Computed values

compound & space group & case & method & remark & result \\
\hline
monoclinic hafnia & P2$_{1}$/c, #14 & complex formed by lanthanum replacing hafnium and silicon replacing hafnium, charge 0, spin 1/2, about C1 symmetry, nucleus: Si with 5 O at 1.67 to 1.84 Å, part of the defect, 2.99 Å from the atom with the most spin & HSE06 & a lower, rearranged state exists; the isotropic part lacks core polarization & principal ²⁹Si hyperfine value (smallest in size) 15.7 MHz; principal ²⁹Si hyperfine value (middle in size) 16.5 MHz; principal ²⁹Si hyperfine value (largest in size) 17.2 MHz \\
individual manganese atom adsorbed on the (110) surface of tungsten under an equibiaxial compressive strain of 1.5% & - & - & r2SCAN+rVV10 & not checked against measurements & hopping diffusion barrier in the easiest direction 0.340 eV \\
α-cristobalite SiO$_{2}$(101) slab terminated with Cl at an areal density of 4.9 nm⁻² & - & etch step (*O)3SiCl + HF(g) → (*O)2SiClF + *OH (HF breaking the Si-O back bond), supercell cross-section 1.63 nm² & rev-vdW-DF2//r2SCAN+rVV10 & r2SCAN+rVV10 missed its lab check on barriers & activation barrier (from the adsorbed state) 1.17 eV; transition-state energy (relative to the separated reactants) 0.95 eV; reverse barrier 0.33 eV; overall barrier (largest rise from any state to a later one) 1.17 eV \\
wurtzite AlN & P63mc & Y on Al's site next to Y on Al's site, charge -1, spin 1/2, about Cs symmetry & r2SCAN on HSE06 geometries & - & net spin on all the Al atoms 0.24 electrons; net spin on all the N atoms 0.30 electrons; net spin on all the Y atoms 0.46 electrons \\
transformation of HOCl plus Ge(OH)(GeH$_{3}$)$_{3}$ into HCl plus Ge(OH)(GeH$_{3}$)$_{2}$(OGeH$_{3}$) under aqueous conditions & - & undissociated solutes at 1 mol L⁻¹ in pure water, no explicit solvent molecules & LC-ωPBE-D3(BJ)/SMD//B3LYP-D4 & checked against only a few measurements & Gibbs energy of reaction at 25 °C -280.7 kJ/mol \\
reaction Zr(CH3)2(Cp)* → Zr(CH3)2* + (Cp)* on Si-terminated ZrSi2(021) (axes c < a < b) & - & - & r2SCAN+rVV10//rev-vdW-DF2 & this method puts whole depositions too far uphill & reaction energy (each species adsorbed separately) 0.88 eV \\
β-silicon nitride & P6$_{3}$/m, #176 & complex formed by carbon replacing silicon and carbon replacing silicon, lowest-energy configuration for each charge state & r²SCAN & the pair may not be bound; not checked against measurements & transition level above valence band (+1/0) 0.66 eV; pressure coefficient of the transition level's height above the valence band (+1/0) 33 meV/GPa; pressure coefficient of the transition level's depth below the conduction band (+1/0) -18 meV/GPa \\
SiC (silicon carbide) & P6$_{3}$mc, #186 & N dopant on the Si sublattice at the C core of the 90° Shockley partial on the basal plane, 4H polytype, Burgers vector 1/3⟨1-100⟩, line along ⟨11-20⟩, glide plane (0001), core structure: glide set, with the double-period reconstruction, one defect per 12.3 Å of line & r²SCAN & not checked against measurements & transition level above the bulk valence band (+1/0, at the core) 1.10 eV; transition level above the bulk valence band (0/-1, at the core) 1.77 eV; transition level above the bulk valence band (+1/0, in the bulk) 1.33 eV; transition level above the bulk valence band (0/-1, in the bulk) 1.83 eV \\
H-covered Ge(111) & - & reaction GeH3SiH3(g) + H* → GeH3* + SiH4(g) (exchange with a surface group; the molecule's Ge atom gives one of its own H atoms to the leaving group, and takes the surface's) at a surface Ge atom, 1.25 nm² cell & transition-state theory on RPBE//r2SCAN+rVV10 & not checked against measurements & log10 of the rate of crossing the barrier in s⁻¹ (from the gas at 1 Torr, per free site, 300 °C) -11.2; log10 of the rate of crossing the barrier in s⁻¹ (from the gas at 1 Torr, per free site, 400 °C) -9.0; log10 of the rate of crossing the barrier in s⁻¹ (from the gas at 1 Torr, per free site, 500 °C) -7.4 \\
amorphous In-Ga-O with In:Ga = 1:2 & - & Ga atom (with a share of the trapped electrons; neighbours O at 1.84, 1.95 and 2.05 Å; nearest metal Ga at 2.63 Å; 1.49 Å from the defect) at an O vacancy (charge 0; the missing O was bonded to 3 Ga; nearest metals Ga at 1.5 Å, Ga at 1.5 Å, Ga at 2.4 Å, Ga at 3.0 Å and Ga at 3.0 Å) & LAK on r2SCAN geometries & such values missed their lab check; a learned potential made the glass & quadrupole coupling C_Q of ⁷¹Ga -33.6 MHz; field-gradient asymmetry η 0.42 \\
gas-phase formation of Sn(CH$_{3}$)$_{3}$Cl and CH$_{4}$ from Sn(CH$_{3}$)$_{4}$ and HCl by protonolysis & - & - & ωB97M-V//ωB97X-D3(BJ) & - & Eckart tunneling factor at the highest transition state (100 °C) 2.1; Eckart tunneling factor at the highest transition state (200 °C) 1.6; Eckart tunneling factor at the highest transition state (300 °C) 1.3; Eckart tunneling factor at the highest transition state (400 °C) 1.2 \\
IrSi (iridium monosilicide) & Pnma, #62 & Zn impurity, chemical potentials bounded by the elemental phases or spontaneous vacancy formation, competing compounds not considered & r²SCAN & not checked against measurements & equilibrium activation energy of diffusion as an interstitial, from its most stable site (Ir-rich) 2.32 eV; equilibrium activation energy of diffusion as an interstitial, from its most stable site (Si-rich) 2.98 eV \\